Computed values

At the RPBE//r2SCAN+rVV10 level, the ligand transfer F* + Hacac → acac* + HF, which hands acac to a top Zn atom (originally bonded to 5 F) on (110) surface of ZnF2 (1.65 nm² cell) (remark: r2SCAN+rVV10 missed its lab check on barriers; a lower path may exist) shows an activation energy from the adsorbed state of 0.96 eV, an E_TS − E_separated reactants of 0.81 eV and a barrier for the reverse step, starting from the adsorbed products of 0.06 eV.

At the r2SCAN+rVV10 level, the etch step F(g) → F (on its neighbour Ge), with none of the surface's bonds parted (the first reaction of F• near the Ge-Ge back bond of (*Ge)2GeBr2; once the site has reacted with 1 Br2) on Ge(100)-(2×1) passivated with one Br per dimer atom (two per dimer) (1.28 nm² cell) (remark: this method missed its lab check on barriers; a barrierless path may exist; another bond may react more easily; includes the strain of a crowded layer; one ligand starts as a bridge to another atom; semilocal DFT tends to lower or remove radicals' barriers; the etchant has already bound at the start; the saddle may be that of another motion) shows an activation energy from the initial state of 0.31 eV and an E_TS − E_separated reactants of -2.56 eV.

According to ωB97M-V//r2SCAN+rVV10, the ligand transfer F* + SOCl2 → Cl* + SOFCl, which hands Cl to a top Zr atom (originally bonded to 5 F and 3 O) on F-covered monoclinic ZrO2(-111), 18.0 F atoms/nm² (1.33 nm² cell) (remark: r2SCAN+rVV10 missed its lab check on barriers; a lower path may exist; the barrier may be largely the molecule's release from another site; the products lie above the transition state; the saddle covers only part of the step; the saddle may be that of another motion; the starting site has a lower form; the surface is metastable, as it has a lower form) has an activation energy from the adsorbed state of 0.93 eV and an E_TS − E_separated reactants of 0.07 eV.

According to r2SCAN+rVV10, the etch step *OH + *OH → *O + H2O(g) (H2O forming from OH and a neighbouring OH; once the site has reacted with 2 HCl) on rutile-structured GeO2 (110) surface without adsorbates (1.07 nm² cell) (remark: not checked against measurements; sensitive to the slab's thickness; the initial surface may have a lower form) has an E_a of 2.26 eV and a ΔE‡_rev (adsorbed products → TS) of 0.81 eV.

At the rev-vdW-DF2//r2SCAN+rVV10 level, the etch step (*Si)2SiBr2 + HCl(g) → (*Si)SiBr2Cl + *SiH (HCl breaking the Si-Si back bond; once the site has reacted with 1 Br2) on Si(100)-(2×1), with one Br on each dimer atom (1.18 nm² cell) (remark: r2SCAN+rVV10 missed its lab check on barriers; a barrierless path may exist; a lower path may exist; includes the strain of a crowded layer; one ligand starts as a bridge to another atom) shows an activation energy from the adsorbed state of 1.90 eV, an energy of the transition state with respect to the infinitely separated reactants of 1.69 eV and an E_a,rev of 1.48 eV.

At the RPBE//r2SCAN+rVV10 level, the etch step (*N)2(*NH)SiCl + HCl(g) + H2O(g) → (*N)2SiCl2···*NH2 + H2O(g) (HCl adding across the Si-N back bond (to *NH), with H2O as the proton's relay) on β-Si3N4(0001) with a mixed termination of 6.0 NH and 6.0 Cl per nm² (1.50 nm² cell) (remark: r2SCAN+rVV10 missed its lab check on barriers; a higher saddle may lie on the way; a lower path may exist) shows an activation energy from the adsorbed state of 3.03 eV, an energy of the transition state with respect to the infinitely separated reactants of 2.93 eV, a reverse activation barrier measured from an intermediate state of 0.48 eV and a maximum energy increase from any state to any later state along the reaction path, counting desorption of 3.05 eV.

According to r2SCAN+rVV10, the reaction Al-O + NH3 → Al-NH2 + H-O of one molecule with one Al-O bond in Al2SiO5 (amorphous) (at one 1.72 Å bond picked for a low transition state and for a low product, with the attacked Al bonded to 4 O, and the leaving O to 2 Al at an angle of 169° to the bond) (remark: barely checked against measurements; a learned potential made the glass; other bonds change too; probably about 0.2 eV too low, to judge by coupled cluster on molecules; the search is unsure in glasses with a metal; includes the molecule's move from another atom, where it may react more easily; the attacked bond doesn't fully break) has a ΔE‡ relative to the molecule's lowest minimum beside the bond of 1.41 eV.

At the rev-vdW-DF2//r2SCAN+rVV10 level, the reaction AlMe3 → AlMe2* + Me* (dissociative adsorption) on monolayer MoS2, with one top S in 16 missing (1.40 nm² cell) (remark: r2SCAN+rVV10 missed its lab check on barriers; a spin crossing wasn't calculated; a structure isn't fully relaxed; its electronic state is in doubt; the path was followed in a higher electronic state) shows an activation energy from the adsorbed state of 1.53 eV, an E_TS − E(separated reactants) of 0.92 eV, an E_a,rev of 0.13 eV and an overall energy barrier (largest rise from any state to a later one) of 1.53 eV.

According to r2SCAN+rVV10, the reaction Si-Si + NH3 → Si-NH2 + H-Si of one molecule with one Si-Si bond in silicon-rich hydrogenated amorphous silicon nitride (SiN:H) with 13% H (modelled as Si52N56H16) (at the bond with the lowest transition state found) (remark: barely checked against measurements; the glass is a bond-switching model; probably about 0.2 eV too low, to judge by coupled cluster on molecules; a higher saddle may lie on the way) has a ΔE‡ relative to the molecule's lowest minimum beside the bond of 1.07 eV.

At the HSE06-D3(BJ)//r2SCAN+rVV10 level, the etch step *Al + *OH + HF(g) + HF(g) → *Al-F + HF(g) + H2O(g) (HF turning OH into H2O, with a second HF as the proton's relay) on α-Al2O3(1-102) covered by 4.1 terminal OH and 4.1 bridging OH groups per nm² (1.22 nm² cell) (remark: not checked against measurements; a higher saddle may lie on the way; a lower path may exist; the saddle covers only a later part of the step) shows an activation energy relative to the start of the reaction path of 0.64 eV, an energy of the transition state with respect to the infinitely separated reactants of -1.88 eV and a maximum energy increase from any state to any later state along the reaction path, counting desorption of 2.73 eV.

At the PBE0-D3(BJ) on r2SCAN+rVV10 geometries level, the reaction Ti-O + H2S → Ti-SH + H-O of one molecule with one Ti-O bond in TiO2 (amorphous) (at one 1.88 Å bond picked for a low transition state, with the attacked Ti bonded to 6 O, and the leaving O to 3 Ti at angles of 94° and 131° to the bond) (remark: barely checked against measurements; a learned potential made the glass; other bonds change too; probably about 0.2 eV too low, to judge by coupled cluster on molecules; the search is unsure in glasses with a metal; the attacked bond doesn't fully break; a higher saddle may lie on the way) shows a ΔE‡ relative to the molecule's lowest minimum beside the bond of 0.53 eV.

At the rev-vdW-DF2 on r2SCAN+rVV10 geometries level, the reaction Si-Si + CH3OH → Si-OCH3 + H-Si of one molecule with one Si-Si bond in a-Si:H supercell of composition H12Si108 (hydrogen atomic fraction 10%) (at one 2.45 Å bond picked for a low transition state, with the attacked Si bonded to 1 H and 3 Si, and the leaving Si to 4 Si at angles of 109°, 119° and 122° to the bond) (remark: barely checked against measurements; a learned potential made the glass; probably about 0.2 eV too low, to judge by coupled cluster on molecules) shows a ΔE‡ relative to the molecule's lowest minimum beside the bond of 1.24 eV.

At the r2SCAN+rVV10 level, the etch step H2O2(g) → H2O (near the surface, with no covalent bond to it) + O (on its neighbour Si and a further Si), with the surface's Si-Si parted (the first reaction of H2O2 near the Ge-Si back bond of (*Si)2(*SiH)GeH) on Si0.5Ge0.5(100)-(2×1) with one H per dimer atom (near the site: one Si atom starts bonded to Si at 2.35, Ge at 2.38, Ge at 2.40, Ge at 2.41 Å, 1.22 nm² cell) (remark: this method missed its lab check on barriers; another bond may react more easily; one random arrangement of the alloy) shows an activation energy from the adsorbed state of 0.59 eV, an E_TS − E_separated reactants of 0.29 eV, a reverse reaction barrier of 5.38 eV and an overall barrier (largest rise from any state to a later one) of 0.59 eV.

At the ωB97M-V//r2SCAN+rVV10 level, the reaction SiH2(g) → SiH2* (addition to dangling bonds; the Si atom bridges the two sites) at two neighbouring top atoms (bare C and bare C) on otherwise H-covered diamond(111) (0.88 nm² cell) (remark: r2SCAN+rVV10 missed its lab check on barriers; a lower path may exist; a spin crossing wasn't calculated) shows an activation energy from the adsorbed state of 0.11 eV and an E_a,rev of 1.84 eV.

According to HSE06-D3(BJ)//r2SCAN+rVV10 with a CCSD(T) cluster correction, the reaction O-Si(NMe2)3* + H2O → O-Si(NMe2)2(OH)* + HNMe2 (co-reactant's ligand exchange; following O-H* + Si(NMe2)4 → O-Si(NMe2)3* + HNMe2; the grafted Si is bonded to one O of the surface) on SiO2(101) (α-cristobalite, 4.9 single silanols/nm²) (1.63 nm² cell) (remark: r2SCAN+rVV10 missed its lab check on barriers) has an activation energy from the adsorbed state of 1.33 eV, a barrier height measured from the separated reactants of 0.66 eV and a ΔE‡_rev (adsorbed products → TS) of 1.47 eV.

According to r2SCAN+rVV10, the etch step *Ru + *OH + HBr(g) → *Ru-Br + H2O(g) (HBr turning OH into H2O; once the site has reacted with 1 HBr) on bare RuO2(110) (1.18 nm² cell) (remark: not checked against measurements; no saddle was found; r2SCAN+rVV10's magnetism here may be an artefact) has an activation energy from the initial state of 0.00 eV.